Calculated properties

[HISS] Co₂Pt(110) (space group I4/mmm), 9.3 Å thick layer (remark: doubtful: the cells may be in different spin or electronic states, so their differences needn't come from the stated change): work function φ = 4.59 eV
[DFT (r2SCAN)] CaYCu2Ga4 (space group Amm2), (110) surface, 5.3 Å film: work function φ = 3.92 eV
[mBEEF] Ba₂CuO₄(001) (space group I4/mmm), 12.8 Å thick layer: work function φ = 3.37 eV
[DFT (r2SCAN)] Ti3TaMn2, (101) film, about 11 Å thick (on the ordered crystal's own axes) (remark: doubtful): work function φ = 3.77 eV
[DFT (r2SCAN)] TaNbN(112̄0) (space group P3̄m1), 9.3 Å thick layer: work function φ = 3.62 eV
[hybrid DFT (HSE06)] RuCoNi₂(101̄0) (space group R3̄m), 5.9 Å thick layer (remark: doubtful): work function φ = 4.32 eV
[BEEF-vdW] Sc₆ZnTe₂(101̄0) (space group P6̄2m), 13.3 Å thick layer: work function φ = 3.63 eV
[DFT (LDA)] Sc₆ZnBi₂(101̄0) (space group P6̄2m), 13.5 Å thick layer: work function φ = 3.56 eV
[AM05] NiCu₂Al(100) (space group I4/mmm), 5.3 Å thick layer: work function φ = 4.29 eV
[hybrid DFT (HSE06)] Mg2CuAl, (0001) film, about 13 Å thick (on the ordered crystal's own axes) (remark: doubtful): work function φ = 2.80 eV
[HSE03] CoAl (cobalt aluminide) (space group P3m1), (112̄0) facet, 4.0 Å thick layer: work function φ = 4.17 eV
[DFT (PBEsol)] In₂CoNiSb₂(112̄0) (space group R3m), 8.7 Å thick layer: work function φ = 4.51 eV
[r2SCAN+D3(BJ)-ATM+SOC] Au₂Cu₂SnSb(100) (space group I4mm), 6.2 Å thick layer: work function φ = 4.59 eV
[r2SCAN+rVV10] TaCo₂Al₅(100) (space group I4/mmm), 9.7 Å thick layer: work function φ = 4.73 eV
[r2SCAN+D4+SOC] In₆GaBi₂(001) (space group C2/m), 7.9 Å thick layer: work function φ = 3.78 eV
[HISS] PtAgCu₂(110) (space group P4/mmm), 3.9 Å thick layer (remark: doubtful): work function φ = 5.02 eV
[DFT (PBEsol)] TaFeGe(010) (space group Pnma), 7.6 Å thick layer: work function φ = 4.67 eV
[rev-vdW-DF2] TaMoSe₄ (space group Cm), freestanding sheet, 2-layer stack (remark: doubtful): work function φ = 5.31 eV
[DFT (r2SCAN)] RhZn2Ga (space group P21/m), (010) surface, 8.3 Å film: work function φ = 4.64 eV
[DFT (PBEsol)] V5Ge (space group Cmmm), (010) surface, 18.4 Å film: work function φ = 5.01 eV
[hybrid DFT (HSE06)] Co₂NiGa₃(110) (space group P4/mmm), 5.9 Å thick layer: work function φ = 4.76 eV
[hybrid DFT (HSE06)] CoNiGe(101̄0) (space group P6̄2m), 5.7 Å thick layer: work function φ = 4.41 eV
[DFT (PBEsol)] LaNiSb (space group P63/mmc), (11-20) surface, 10.9 Å film: work function φ = 3.70 eV
[AM05] AgF₂ (silver(II) fluoride) (space group Pbcn), (010) facet, 15.9 Å thick layer: work function φ = 7.10 eV